First-principles data

When Y₃PtN (Cmcm, orthorhombic) is calculated with DFT (r2SCAN), the average partial charge on yttrium by Bader partitioning is 1.56 e, the average partial charge on platinum by Bader partitioning is -2.59 e and the average partial charge on nitrogen by Bader partitioning is -2.03 e.
When RhPdBi2 (P-3m1) is calculated with DFT (r2SCAN), the average partial charge on rhodium by Bader partitioning is -0.50 e, the average partial charge on palladium by Bader partitioning is -0.39 e and the average partial charge on bismuth by Bader partitioning is 0.44 e.
We ran DFT (r2SCAN) on MgMn₂Au₈ (C2/m, monoclinic) and found that its average partial charge on magnesium by Bader partitioning is 1.65 e, its average partial charge on manganese by Bader partitioning is 1.02 e and its average partial charge on gold by Bader partitioning is -0.46 e.
We ran DFT (r2SCAN) on ScNiIn₂ (I4/mmm, tetragonal) and found that its average partial charge on scandium by Bader partitioning is 1.47 e, its average partial charge on nickel by Bader partitioning is -0.82 e and its average partial charge on indium by Bader partitioning is -0.32 e.